{"formula": "lanthanum metaborate", "sg": "C2/c", "xc": "derived from the RPA on formation and cohesion (on r2SCAN's orbitals)", "E_form(RPA) normalised by the number of O atoms [eV]": -4.99}
{"formula": "lithium scandate", "sg": "Pnma", "xc": "derived from the RPA on formation and cohesion (on r2SCAN's orbitals)", "E_form(RPA) normalised by the number of O atoms [eV]": -6.49}
{"formula": "orthorhombic lanthanum dititanate", "sg": "Cmc2₁", "xc": "derived from the RPA on formation and cohesion (on r2SCAN's orbitals)", "E_form(RPA) normalised by the number of O atoms [eV]": -5.55}
{"formula": "BaMg₂O₃ (barium magnesium oxide)", "sg": "Immm", "xc": "derived from the RPA on formation and cohesion (on r2SCAN's orbitals)", "E_form(RPA) normalised by the number of O atoms [eV]": -5.87}